DFT results

When a vacuum-separated ZrO2 (100) slab containing 6 cation planes and constructed from the non-centrosymmetric orthorhombic structure (space group Pca2_1) (bulk P along [001], H2O surface density of 4 per 26 Å² on each of the two faces) is calculated with LDA on r²SCAN+rVV10 geometries (remark: the same calculation in r2SCAN+rVV10 missed its lab check; the bare film is only metastable), the reaction energy per H2O taken up by the bare film (negative if exothermic) is -1.411 eV. We ran r²SCAN on r²SCAN+rVV10 geometries on a vacuum-separated Hf0.5Zr0.5O2 (101) slab containing 4 cation planes and constructed from the non-centrosymmetric orthorhombic structure (space group Pca2_1) (c-axis polarization, alternating hafnium and zirconium planes, uptake of 3 H2O per face, negative face gaining 1 H⁺ from the positive face, both per 37 Å² cell) (remark: not checked against measurements; the bare film is only metastable) and found that its energy change per cell on H2O uptake, relative to the bare film (negative if favourable) is -9.129 eV. We ran LDA on r²SCAN+rVV10 geometries on a vacuum-separated HfO2 (010) slab containing 6 cation planes and constructed from the non-centrosymmetric orthorhombic structure (space group Pca2_1) (bulk P along [001], NH3 surface density of 2 per 26 Å² on each of the two faces) (remark: not checked against measurements; the bare film is only metastable) and found that its reaction energy per NH3 taken up by the bare film (negative if exothermic) is -1.726 eV.